monoclinic barium bismuthate (space group C2/m, no. 12), +3% biaxial strain parallel to (100) | GGA-PBE (remark: doubtful: the gap is so narrow that the bands may be crossed or inverted) | calculated smallest direct gap: 0.722 eV
antifluorite sodium telluride, under uniaxial strain of +2.4% in the [111] direction | GGA-PBE | calculated smallest direct gap: 1.951 eV
CaZn3Se4 (space group Amm2) | WC | calculated smallest direct gap: 1.163 eV
Cd1 F6 Li2 Zn1 (space group R3, no. 146), under uniaxial strain of +1.6% in the [11-20] direction | WC | calculated smallest direct gap: 4.009 eV
rosiaite-type lead metaantimonate, under 6 GPa | HSE06@PBE | calculated smallest direct gap: 3.418 eV
O5 Ta1 V1 (space group Pm, no. 6) | GGA-PBE | calculated smallest direct gap: 1.474 eV
Hf1 S3 Se1 Sn1 (space group P3m1, no. 156) | GW (G0W0@LDA) | calculated smallest direct gap: 1.938 eV
Cd4 Hg1 Se5 (space group Cm, no. 8) | GGA-PBEsol (remark: doubtful: the gap is so narrow that the bands may be crossed or inverted) | calculated smallest direct gap: 0.144 eV